[r²SCAN ΔSCF on r²SCAN+rVV10 geometries] bare Cu(111), P atom (bonded to 3 N, and to Cu of the surface) of intact adsorbed P(NMe2)3, coverage 1.14 per nm² (remark: its lab check passed, but had no case like this): binding energy of the P 2p3/2 photoemission line (zero at the Fermi level, calibrated using one measured line) = 132.05 eV
[PBEsol ΔSCF on r²SCAN+rVV10 geometries] (101)-oriented α-cristobalite SiO2 with a single-silanol surface concentration of 4.9 × 10¹⁴ cm⁻², P atom (in a molecule with no bond to the surface; bonded to 3 C) of intact adsorbed PEt3, adsorbed at an areal density of 0.61/nm² (remark: its lab check passed, but had no case like this): P 2p3/2 binding energy (referenced to the vacuum level of the adsorbate-free surface, calibrated to one measured line) = 135.64 eV